First-principles data

KNi2O3 (C2/m, #12)
functional: PBE+U
magnetic moment per atom: 0.17 μB/atom